DFT results

B2GP-PLYP-D3(BJ)//ωB97X-D3(BJ) predicts that the gas-phase dissociative ionization e⁻ + MoO2Cl(OiPr) → MoO2(OiPr)⁺ + Cl + 2 e⁻ (remark: not checked against measurements) has a thermochemical threshold energy at 0 K of 12.55 eV.

r2SCAN-D4//ωB97X-D3(BJ) gives the gas-phase ion-pair formation e⁻ + InMe3(py) → InMe3⁻ + pyridine⁺ + e⁻ (py: pyridine) (remark: not checked against measurements) a thermochemical threshold energy at 0 K of 9.22 eV.

PBE0-D3(BJ)//ωB97X-D3(BJ) gives the gas-phase ion-pair formation e⁻ + nPr → C2H4⁺ + CH3⁻ + e⁻ (parent molecule: propyl radical) (remark: not checked against measurements) a thermochemical threshold energy at 0 K of 11.46 eV.

PBE0-D3(BJ)//ωB97X-D3(BJ) gives the gas-phase dissociative electron attachment e⁻ + BMe2(SiCl3) → BMe2 + SiCl3⁻ (remark: not checked against measurements) a thermochemical threshold energy at 0 K of 0.90 eV.

ωB97M-V//ωB97X-D3(BJ) predicts that dissociative electron capture by gaseous RhCl2Br to give RhCl2⁻ and atomic bromine (remark: not checked against measurements; a ground state's spin is unsure) has a thermochemical threshold energy at 0 K of -1.96 eV.

CCSD(T)//ωB97X-D3(BJ) gives the gas-phase dissociative electron attachment e⁻ + SiPh → Si⁻ + Ph (remark: not checked against measurements) a thermochemical threshold energy at 0 K of 2.13 eV.

ωB97M-V//ωB97X-D3(BJ) predicts that ion-pair production in the gas phase (e + WHCl → WH⁺ + Cl⁻ + e) (remark: not checked against measurements) has a thermochemical threshold energy at 0 K of 8.78 eV.

B2GP-PLYP-D3(BJ)//ωB97X-D3(BJ) gives the process e⁻ + HOCH2CH2OH → CH2CH2OH + OH⁻ (dissociative attachment, gas phase) (parent molecule: ethylene glycol) (remark: not checked against measurements) a thermochemical threshold energy at 0 K of 2.22 eV.

CCSD(T)//ωB97X-D3(BJ) gives the gas-phase dissociative ionization e⁻ + SiCl(OEt) → Si(OEt) + Cl⁺ + 2 e⁻ (remark: not checked against measurements) a thermochemical threshold energy at 0 K of 17.52 eV.

CCSD(T)//ωB97X-D3(BJ) predicts that the gas-phase dissociative ionization e⁻ + TeH(OSiMe3) → TeH⁺ + OSiMe3 + 2 e⁻ (remark: not checked against measurements) has a thermochemical threshold energy at 0 K of 11.72 eV.

CCSD(T)//ωB97X-D3(BJ) predicts that e + BF → B+ + F- + e (ion-pair production, gas phase) (remark: not checked against measurements) has a thermochemical threshold energy at 0 K of 12.64 eV.

B2GP-PLYP-D3(BJ)//ωB97X-D3(BJ) gives the gas-phase dissociative ionization e⁻ + RuEt → Ru + C2H5⁺ + 2 e⁻ (remark: not checked against measurements; a species has a lower, rearranged form; an atom's spin-orbit lowering may be too small) a thermochemical threshold energy at 0 K of 10.18 eV.

r2SCAN-D4//ωB97X-D3(BJ) predicts that the gas-phase dissociative ionization e⁻ + HfCp2Me2 → HfCp2Me + CH3⁺ + 2 e⁻ (remark: not checked against measurements) has a thermochemical threshold energy at 0 K of 12.83 eV.

ωB97M-V//ωB97X-D3(BJ) predicts that the gas-phase dissociative electron attachment e⁻ + AlCl2(OMe) → AlCl2⁻ + OCH3 (remark: not checked against measurements) has a thermochemical threshold energy at 0 K of 2.41 eV.

ωB97M-V//ωB97X-D3(BJ) gives dissociative electron ionisation of isolated CrO2H2 to CrO2H⁺ + H + 2e⁻ (cation rearranged) (remark: not checked against measurements; unsure, as CCSD(T) disagrees; the double hybrid and the other functionals disagree) a thermochemical threshold energy at 0 K of 9.16 eV.

ωB97M-V//ωB97X-D3(BJ) predicts that the dissociative (e,2e) reaction of gas-phase GeH3I leading to neutral GeH2I and the H⁺ ion (remark: not checked against measurements) has a thermochemical threshold energy at 0 K of 16.86 eV.

r2SCAN-D4//ωB97X-D3(BJ) predicts that the gas-phase dissociative electron attachment e⁻ + AlFI2 → AlI2 + F⁻ (remark: not checked against measurements) has a thermochemical threshold energy at 0 K of 3.02 eV.

PBE0-D3(BJ)//ωB97X-D3(BJ) predicts that the gas-phase dissociative electron attachment e⁻ + Mo(iPrCp)2H2 → Mo(iPrCp)H2⁻ + iPrCp (remark: not checked against measurements; the double hybrid and the other functionals disagree; a ground state's spin is unsure) has a thermochemical threshold energy at 0 K of 3.85 eV.

B2GP-PLYP-D3(BJ)//ωB97X-D3(BJ) gives dissociative electron attachment to gas-phase RuH2 yielding H⁻ and RuH (remark: not checked against measurements) a thermochemical threshold energy at 0 K of 2.01 eV.

PBE0-D3(BJ)//ωB97X-D3(BJ) predicts that the gas-phase dissociative electron attachment e⁻ + α-terpinene → C9H13⁻ (SMILES C[CH]C1=CC=C(C)CC1) + CH3 (parent molecule: 1-isopropyl-4-methyl-1,3-cyclohexadiene) (remark: not checked against measurements) has a thermochemical threshold energy at 0 K of 2.08 eV.

PBE0-D3(BJ)//ωB97X-D3(BJ) gives the gas-phase ion-pair formation e⁻ + TiCl(OMe)3 → Ti(OMe)3⁺ + Cl⁻ + e⁻ (remark: not checked against measurements) a thermochemical threshold energy at 0 K of 7.36 eV.

B2GP-PLYP-D3(BJ)//ωB97X-D3(BJ) predicts that the gas-phase dissociative ionization e⁻ + NHMe → CH2=NH⁺ + H + 2 e⁻ (parent molecule: methylaminyl radical) (remark: not checked against measurements) has a thermochemical threshold energy at 0 K of 11.12 eV.

PBE0-D3(BJ)//ωB97X-D3(BJ) predicts that the gas-phase ion-pair formation e⁻ + ZnMe(dmp) → Zn(dmp)⁺ + CH3⁻ + e⁻ (dmp: 3-dimethylaminopropyl) (remark: not checked against measurements) has a thermochemical threshold energy at 0 K of 8.80 eV.

ωB97M-V//ωB97X-D3(BJ) gives the gas-phase ion-pair formation e⁻ + Mn2(CO)10 → Mn(CO)5⁺ + Mn(CO)5⁻ + e⁻ (remark: not checked against measurements) a thermochemical threshold energy at 0 K of 6.47 eV.